Simulation summary

Formula; System; Theory; Remark; Result
[Y(C₂H₇O₇P₂)(H₂O)₆]²⁺(aq) ⇌ [Y(C₂H₆O₇P₂)(H₂O)₆]⁺(aq) + H⁺(aq); ligand, in any protonation state: 1-hydroxyethane-1,1-diphosphonate; r2SCAN-D4/SMD//B3LYP-D4 with 12 explicit outer waters; "the same calculation in ωB97M-V/SMD missed its lab check; the method's mean absolute error on like measurements is 2.6 log units"; acid dissociation constant (pKa) at 25 °C -3.4
acid dissociation [Mn(C₂H₅O₇P₂)(H₂O)₄]⁻ ⇌ [Mn(C₂H₄O₇P₂)(H₂O)₄]²⁻ + H⁺ in aqueous solution; ligand, in any protonation state: 1-hydroxyethane-1,1-diphosphonate; PBE0-D3(BJ)/SMD//B3LYP-D4 with 12 explicit outer waters; "the same calculation in ωB97M-V/SMD missed its lab check; the method's mean absolute error on like measurements is 2.2 log units"; acid dissociation constant (pKa) at 25 °C 3.7
loss of H⁺ from [Ce(C₆H₅O₇)(H₂O)₅]⁺ to give [Ce(C₆H₅O₇)(OH)(H₂O)₄] in water; ligand, in any protonation state: citrate; PBE0-D3(BJ)/SMD//B3LYP-D4 with 12 explicit outer waters; "the same calculation in ωB97M-V/SMD missed its lab check; the method's mean absolute error on like measurements is 2.2 log units"; acid dissociation constant (pKa) at 25 °C 6.3
the aqueous equilibrium [Y(C6H6O7)(H2O)5]⁺ ⇌ [Y(C6H5O7)(H2O)5] + H⁺; ligand, in any protonation state: citrate; LC-ωPBE-D3(BJ)/SMD//B3LYP-D4 with no outer waters and a literature proton hydration energy; "the same calculation in ωB97M-V/SMD missed its lab check; the method's mean absolute error on like measurements is 4.1 log units"; acid dissociation constant (pKa) at 25 °C 3.9
the aqueous equilibrium [Sc(C2H7O7P2)(H2O)6]²⁺ ⇌ [Sc(C2H6O7P2)(H2O)5]⁺ + H2O + H⁺; ligand, in any protonation state: 1-hydroxyethane-1,1-diphosphonate; LC-ωPBE-D3(BJ)/SMD//B3LYP-D4 with no outer waters and a literature proton hydration energy; "the same calculation in ωB97M-V/SMD missed its lab check; the method's mean absolute error on like measurements is 4.1 log units"; acid dissociation constant (pKa) at 25 °C -5.4
solution-phase equilibrium [Cd(C₄H₅O₆)(H₂O)₆]⁺ ⇄ [Cd(C₄H₄O₆)(H₂O)₅] + H⁺ + H₂O (solvent: water); ligand, in any protonation state: L-tartrate; r2SCAN-D4/SMD//B3LYP-D4 with 12 explicit outer waters; "the same calculation in ωB97M-V/SMD missed its lab check; the method's mean absolute error on like measurements is 2.6 log units"; acid dissociation constant (pKa) at 25 °C 1.1
acid dissociation [Sn(C₂H₉N₂)(OH)(H₂O)₃]²⁺ ⇌ [Sn(C₂H₈N₂)(OH)]⁺ + 3 H₂O + H⁺ in water; ligand, in any protonation state: ethylenediamine; ωB97M-V/SMD//B3LYP-D4 with no outer waters and a literature proton hydration energy; "this method missed its lab check; the method's mean absolute error on like measurements is 4.1 log units"; "acid dissociation constant (pKa) at 25 °C -4.7; standard molar Gibbs energy of reaction at 25 °C -26.9 kJ/mol"
addition of H₂O to [Ta(C₄H₃O₆)(OH)₃]⁻ with loss of H⁺ to form [Ta(C₄H₃O₆)(OH)₄]²⁻ in aqueous media; ligand, in any protonation state: L-tartrate; DLPNO-CCSD(T)/CBS//B3LYP-D4 plus ωB97M-V/SMD solvation with no outer waters and a literature proton hydration energy; "the same calculation in ωB97M-V/SMD missed its lab check; the method's mean absolute error on like measurements is 4.4 log units"; acid dissociation constant (pKa) at 25 °C 11.0
acid dissociation [Au(C₂H₄NO₂)(H₂O)] ⇌ [Au(C₂H₄NO₂)(OH)]⁻ + H⁺ in water; ligand, in any protonation state: glycinate; PBE0-D3(BJ)/SMD//B3LYP-D4 with 12 explicit outer waters; "the same calculation in ωB97M-V/SMD missed its lab check; the method's mean absolute error on like measurements is 2.2 log units"; acid dissociation constant (pKa) at 25 °C 4.6
loss of H⁺ from [Ca(C₂HO₄)(H₂O)₆]⁺ to give [Ca(C₂O₄)(H₂O)₆] in water; ligand, in any protonation state: oxalate; r2SCAN-D4/SMD//B3LYP-D4 with 12 explicit outer waters; "the same calculation in ωB97M-V/SMD missed its lab check; the method's mean absolute error on like measurements is 2.6 log units"; acid dissociation constant (pKa) at 25 °C 1.7
loss of H⁺ from [Sr(C₅H₇O₂)(H₂O)₆]⁺ to give [Sr(C₅H₇O₂)(OH)(H₂O)₅] in water; ligand, in any protonation state: acetylacetonate; LC-ωPBE-D3(BJ)/SMD//B3LYP-D4 with no outer waters and a literature proton hydration energy; "the same calculation in ωB97M-V/SMD missed its lab check; the method's mean absolute error on like measurements is 4.1 log units"; acid dissociation constant (pKa) at 25 °C 19.3
acid dissociation [Te(C₆H₅O₇)(OH)₄]⁻ ⇌ [TeO(C₆H₅O₇)(OH)₃]²⁻ + H⁺ in aqueous solution; ligand, in any protonation state: citrate; PBE0-D3(BJ)/SMD//B3LYP-D4 with no outer waters and a literature proton hydration energy; "the same calculation in ωB97M-V/SMD missed its lab check; the method's mean absolute error on like measurements is 4.1 log units"; acid dissociation constant (pKa) at 25 °C 5.5
the aqueous equilibrium [Zr(C2H3O2)2(OH)2(H2O)] ⇌ [Zr(C2H3O2)2(OH)3]⁻ + H⁺; ligand, in any protonation state: acetate; DLPNO-CCSD(T)/CBS//B3LYP-D4 plus ωB97M-V/SMD solvation with no outer waters and a literature proton hydration energy; "the same calculation in ωB97M-V/SMD missed its lab check; the method's mean absolute error on like measurements is 4.4 log units"; acid dissociation constant (pKa) at 25 °C 6.7
aqueous-phase deprotonation [Bi(C₂H₃O₂)(H₂O)₆]²⁺ → [Bi(C₂H₃O₂)(OH)(H₂O)₄]⁺ + H⁺ + H₂O; ligand, in any protonation state: acetate; PBE0-D3(BJ)/SMD//B3LYP-D4 with no outer waters and a literature proton hydration energy; "the same calculation in ωB97M-V/SMD missed its lab check; the method's mean absolute error on like measurements is 4.1 log units"; acid dissociation constant (pKa) at 25 °C 1.0
aqueous protolysis reaction [Ru(C₃H₄N₂)₂(H₂O)₄]³⁺ ⇄ [Ru(C₃H₄N₂)₂(OH)(H₂O)₃]²⁺ + H⁺; ligand, in any protonation state: imidazole; ωB97M-V/SMD//B3LYP-D4 with 12 explicit outer waters; "this method missed its lab check; the method's mean absolute error on like measurements is 1.6 log units"; "acid dissociation constant (pKa) at 25 °C 0.9; standard molar Gibbs energy of reaction at 25 °C 5.1 kJ/mol"
acid dissociation [La(C₂H₅O₇P₂)(H₂O)₅] ⇌ [La(C₂H₄O₇P₂)(H₂O)₅]⁻ + H⁺ in water; ligand, in any protonation state: 1-hydroxyethane-1,1-diphosphonate; r2SCAN-D4/SMD//B3LYP-D4 with 12 explicit outer waters; "the same calculation in ωB97M-V/SMD missed its lab check; the method's mean absolute error on like measurements is 2.6 log units"; acid dissociation constant (pKa) at 25 °C 3.5
the aqueous equilibrium [Mn(C4H5O6)(H2O)4]⁺ ⇌ [Mn(C4H4O6)(H2O)3] + H2O + H⁺; ligand, in any protonation state: L-tartrate; r2SCAN-D4/SMD//B3LYP-D4 with 12 explicit outer waters; "the same calculation in ωB97M-V/SMD missed its lab check; the method's mean absolute error on like measurements is 2.6 log units"; acid dissociation constant (pKa) at 25 °C 3.9
aqueous-phase deprotonation [Sc(HSO₄)(H₂O)₆]²⁺ → [Sc(SO₄)(H₂O)₅]⁺ + H⁺ + H₂O; ligand, in any protonation state: sulfate; ωB97M-V/C-PCM//B3LYP-D4 with no outer waters and a literature proton hydration energy; the same calculation in ωB97M-V/SMD missed its lab check; acid dissociation constant (pKa) at 25 °C -14.9
the aqueous equilibrium [Au(C3H3O4)(H2O)] ⇌ [Au(C3H3O4)(OH)]⁻ + H⁺; ligand, in any protonation state: malonate; PBE0-D3(BJ)/SMD//B3LYP-D4 with no outer waters and a literature proton hydration energy; "the same calculation in ωB97M-V/SMD missed its lab check; the method's mean absolute error on like measurements is 4.1 log units"; acid dissociation constant (pKa) at 25 °C 5.1
[Cu(C₂H₃N₃)₂(H₂O)₃]²⁺(aq) ⇌ [Cu(C₂H₂N₃)(C₂H₃N₃)(H₂O)₃]⁺(aq) + H⁺(aq); ligand, in any protonation state: 1,2,4-triazole; PBE0-D3(BJ)/SMD//B3LYP-D4 with no outer waters and a literature proton hydration energy; "the same calculation in ωB97M-V/SMD missed its lab check; the method's mean absolute error on like measurements is 4.1 log units"; acid dissociation constant (pKa) at 25 °C 4.7
acid dissociation [Au(C₂H₃O₂)(H₂O)] ⇌ [Au(C₂H₃O₂)(OH)]⁻ + H⁺ in water; ligand, in any protonation state: acetate; PBE0-D3(BJ)/SMD//B3LYP-D4 with 12 explicit outer waters; "the same calculation in ωB97M-V/SMD missed its lab check; the method's mean absolute error on like measurements is 2.2 log units"; acid dissociation constant (pKa) at 25 °C 5.5
the aqueous equilibrium [Sc(C6H6O7)(H2O)4]⁺ ⇌ [Sc(C6H5O7)(H2O)4] + H⁺; ligand, in any protonation state: citrate; PBE0-D3(BJ)/SMD//B3LYP-D4 with no outer waters and a literature proton hydration energy; "the same calculation in ωB97M-V/SMD missed its lab check; the method's mean absolute error on like measurements is 4.1 log units"; acid dissociation constant (pKa) at 25 °C 1.9
acid dissociation [Au(SO₄)(H₂O)]⁻ ⇌ [Au(SO₄)(OH)]²⁻ + H⁺ in aqueous solution; ligand, in any protonation state: sulfate; PBE0-D3(BJ)/SMD//B3LYP-D4 with no outer waters and a literature proton hydration energy; "the same calculation in ωB97M-V/SMD missed its lab check; the method's mean absolute error on like measurements is 4.1 log units"; acid dissociation constant (pKa) at 25 °C 5.7
aqueous-phase deprotonation [Au(C₂HO₄)(H₂O)₃]²⁺ → [Au(C₂O₄)(H₂O)₂]⁺ + H⁺ + H₂O; ligand, in any protonation state: oxalate; r2SCAN-D4/SMD//B3LYP-D4 with 12 explicit outer waters; "the same calculation in ωB97M-V/SMD missed its lab check; the method's mean absolute error on like measurements is 2.6 log units; a species may have a lower form"; acid dissociation constant (pKa) at 25 °C -7.6